Calculated properties

Formula  Space group  Method  Result  experiment
hexagonal PdLi2Si3  P63/mmc, #194  DFT (r2SCAN)  D_calc 3.91 g/cm^3; signed distance to the hull of all other phases (positive above) -18 meV per atom; atomisation energy per atom 3.93 eV per atom; D(EF) 0.12 per eV per atom  -
rhombohedral TlLiO2  R-3m, #166  r²SCAN+rVV10  D_calc 6.84 g/cm^3; signed distance to the hull of all other phases (positive above) 515 meV per atom; atomisation energy per atom 3.22 eV per atom  -
orthorhombic NbOCl2F  Cmcm, #63  r²SCAN+rVV10  D_calc 3.02 g/cm^3; signed distance to the hull of all other phases (positive above) -1 meV per atom; atomisation energy per atom 5.04 eV per atom  -
β-zirconium monosilicide  Cmcm, #63  DFT (r2SCAN)  D_calc 5.62 g/cm^3; signed distance to the hull of all other phases (positive above) -103 meV per atom; atomisation energy per atom 6.16 eV per atom; D(EF) 0.24 per eV per atom  ZrSi (B27 orthorhombic, Pnma): density = 5.56 g/cm³